[r2SCAN] Mn2Co5SiB2 (space group P4/mbm): enthalpy of formation = -0.35 eV atom⁻¹
[r²SCAN+rVV10] K2Ho2PaS6 (space group C2/m, monoclinic): enthalpy of formation = -2.11 eV atom⁻¹
[r2SCAN] Sr2Au4InGe3 (space group P-4m2): enthalpy of formation = -0.54 eV atom⁻¹
[r2SCAN] La2Mg3Pt2Al (space group Cm, monoclinic): enthalpy of formation = -0.81 eV atom⁻¹
[r²SCAN+rVV10] Ac2C2I (space group C2/c, monoclinic): enthalpy of formation = -0.80 eV atom⁻¹
[r2SCAN] Y2IrPtSi4 (space group Amm2, orthorhombic): enthalpy of formation = -1.04 eV atom⁻¹
[r²SCAN+U] Tl2FeCrF6 (space group I4/mmm): enthalpy of formation = -2.37 eV atom⁻¹
[r²SCAN+rVV10] NaCuPuTe3 (space group Cmcm, orthorhombic): enthalpy of formation = -0.90 eV atom⁻¹
[r2SCAN] Ca2MgPt3Si4 (space group P-4m2, tetragonal): enthalpy of formation = -0.87 eV atom⁻¹
[r²SCAN+rVV10] Cs3OBr (space group P6_3/mmc, hexagonal): enthalpy of formation = -1.58 eV atom⁻¹
[r2SCAN] Ti4InC2As (space group P-6m2, hexagonal): enthalpy of formation = -0.90 eV atom⁻¹
[r²SCAN+rVV10] ordered YTe0.25Se0.75 (space group Pm-3m, cubic): enthalpy of formation = -1.87 eV atom⁻¹
[r²SCAN+rVV10] Fr4HfSe4 (space group I-42m): enthalpy of formation = -1.47 eV atom⁻¹
[r2SCAN] TaRu2Zn (space group Fm-3m, cubic): enthalpy of formation = -0.40 eV atom⁻¹
[r2SCAN] Ba3SrYb2Re2O12 (space group Cm, monoclinic): enthalpy of formation = -2.84 eV atom⁻¹
[r2SCAN] LaYSi (space group P4/nmm, tetragonal): enthalpy of formation = -0.61 eV atom⁻¹
[r2SCAN] ScCr2C2 (space group Fddd, orthorhombic): enthalpy of formation = -0.24 eV atom⁻¹
[r²SCAN+rVV10] La2AlSiBr2 (space group P3m1, trigonal): enthalpy of formation = -1.45 eV atom⁻¹
[r2SCAN] TiCr4Al (space group F-43m, cubic): enthalpy of formation = 0.12 eV atom⁻¹
[r2SCAN] RbLuCu2P2 (space group P-3m1, trigonal): enthalpy of formation = -0.81 eV atom⁻¹
[r²SCAN+rVV10] Pa2NiBi4 (space group P-4m2, tetragonal): enthalpy of formation = -0.34 eV atom⁻¹
[r2SCAN] TiCr2Si6 (space group C222, orthorhombic): enthalpy of formation = -0.29 eV atom⁻¹
[r2SCAN] Ba2PtAgZn (space group P2_1/m, monoclinic): enthalpy of formation = -0.49 eV atom⁻¹
[r²SCAN+U] Co2(SO4)3 (space group R-3c, rhombohedral): enthalpy of formation = -1.37 eV atom⁻¹